## MgZnO2 (Pmc2₁) with 12.5% Sn substitution for Zn (2.6×10²¹ cm⁻³), ordered alloy, periodic dopants in charge state q = 0, undoped lattice parameters from r2SCAN, w/o SOC
r²SCAN results
remark: not checked against measurements; the host is distorted throughout the cell
calculated mean energy of the lowest impurity band in the gap (above the valence band edge): 0.07 eV
calculated bottom of the lowest impurity band in the gap (above the valence band edge): -0.04 eV
calculated top of the lowest impurity band in the gap (above the valence band edge): 0.13 eV
filling of the lowest impurity band in the gap: 100 %
share on Sn of the lowest impurity band in the gap: 6 %
share on Sn's neighbors of the lowest impurity band in the gap: 20 %

## InGaZnO4 (R3m) with As on 11.1% of the Zn sites (1.4×10²¹ cm⁻³), crystal with Ga and Zn in separate layers, periodic array of neutral dopants, at the undoped r2SCAN lattice, site symmetry 1, no spin-orbit coupling
HSE06 on r²SCAN geometries results
remark: not checked against measurements; another form is close in energy, and other methods may prefer it; the valence band edge is ill-defined
calculated mean energy of the lowest impurity band in the gap (above the valence band edge): 0.05 eV
calculated bottom of the lowest impurity band in the gap (above the valence band edge): 0.02 eV
calculated top of the lowest impurity band in the gap (above the valence band edge): 0.12 eV
filling of the lowest impurity band in the gap: 100 %
share on As of the lowest impurity band in the gap: 0.0 %
share on As's neighbors of the lowest impurity band in the gap: 27 %